DFT results

We ran HSE06 on a TaNi2Al3(110) slab in P4/mmm, No. 123 (film 4.0 angstroms in thickness) (remark: doubtful: it includes the strain energy of another functional's geometry) and found that its surface energy is 1.92 J/m2.
When Fe8Si7Ge in R3, No. 146 is calculated with PBEsol+DMFT, the largest lasting moment of a d shell in the paramagnet is 0.338 μB and the largest instantaneous moment of a d shell is 1.640 μB.
When a two-dimensional crystal of WMo4S4Se6 in Cm, No. 8 (2 monolayers) is calculated with rVV10, the electron effective mass is 0.53 m_e.
We ran PET-MAD-S 1.6+D3(BJ) (machine-learned potential) on a neutral Te vacancy (site 3 of 9) in Bi2Sb4Te9 in P3m1, No. 156 (45-atom simulation cell, with respect to the elemental phases) and found that its formation energy is 1.87 eV.
When Ta3W4Cr in P4/mmm, No. 123 is calculated with r2SCAN, the density of states within about 0.4 eV of the Fermi level is 0.554 states/eV per atom.
When neutral interstitial O in CaNi8 in I4/mmm, No. 139 (supercell of 27 atoms) is calculated with PBEsol, the density of states within about 0.4 eV of the Fermi level is 1.469 states/eV per atom, the spin polarisation near the Fermi level is -53.40 %, the net spin moment of the cell is 11.42 μB and the largest spin moment on one atom is 0.561 μB.
When the (10-10) surface of NaN3 in R-3m (5.3 Å film) is calculated with HSE12s, the ionization potential is 5.03 eV.
We ran PBEsol on SrZn2Al5 in Immm, No. 71 (remark: without LO-TO splitting) and found that its highest zone-center phonon is 363 cm-1.
When Au3TaSeS3 in R3m is calculated with HSE06, the formation energy is -0.43 eV/atom.
We ran r²SCAN+D3(BJ)-ATM on the (11-20) surface of SrAuBi in P-6m2 (7.2 Å film) and found that its theoretical band gap is 0.00 eV.
We ran vdW-DF3-opt2 on an Ag4Zn(100) slab in C2/m, No. 12 (film 9.5 angstroms in thickness) and found that its density of states within about 0.2 eV of the Fermi level is 0.301 states/eV per atom.
When an Ag3CuIn3(0001) slab in P63/mmc, No. 194 (film 11.2 angstroms in thickness) is calculated with r²SCAN+D3(BJ)-ATM, the surface energy is 0.95 J/m2.
We ran PET-MAD-S 1.6 (machine-learned potential) on the (100) surface of Li2SnO3 in Cmc21 (10.1 Å film) and found that its surface energy is 0.72 J/m2.
When a two-dimensional crystal of CuC4NH3I in P-1, No. 2 (1L) is calculated with mBEEF, the electron affinity is 3.73 eV.
When LaPd6Te2 in I4mm, No. 107 is calculated with PET-MAD-S 1.6 (machine-learned potential), the lowest optical phonon at the zone centre (negative if imaginary) is 38.57 cm⁻¹.
When C substituting for Se (3-fold site) in Chevrel-phase Mo3Se4 (1/16 substitution) is calculated with r²SCAN+D3(BJ)-ATM, the substitution energy is 3.05 eV.
We ran HSE06 on a Cu2InGaSe2Te2(100) slab in C2, No. 5 (film 5.9 angstroms in thickness) and found that its electron affinity is 3.53 eV.
When a (110)-oriented slab of FeCoAl2 (thickness ~8 Å, Ir replacing the outermost Co atoms) is calculated with PBEsol+DMFT, the largest lasting moment of a d shell in the paramagnet is 1.411 μB, the largest instantaneous moment of a d shell is 2.040 μB and the mass enhancement of the quasiparticles is 2.281.
We ran MVS on Mo substituting for Nb (site 3 of 7) in TiNb7Al4C4 in P3m1, No. 156 (dopant: Mo, 3.57%) and found that its density of states within about 0.4 eV of the Fermi level is 0.343 states/eV per atom.
We ran HSE06 on a neutral Sc vacancy (next to 2 As, 3 Bi and 1 Sb) in Sc4AsSbBi2 in P2/m (32-atom cell) and found that its density of states within about 0.4 eV of the Fermi level is 0.223 states/eV per atom.
When Fe3Co3Pt in I4mm, No. 107 is calculated with r2SCAN, the theoretical band gap is 0.00 eV.
When RhPdO2 in R-3m, No. 166 is calculated with HISS, the density of states within about 0.2 eV of the Fermi level is 0.080 states/eV per atom.
We ran rev-vdW-DF2 on NaSnF2Br in P21/m (remark: doubtful) and found that its hole mass (harmonic mean over directions) is 1.408 m_e.
When Y6SbP2S3 in P-1, No. 2 is calculated with r²SCAN+D3(BJ), the density of states within about 0.4 eV of the Fermi level is 0.302 states/eV per atom.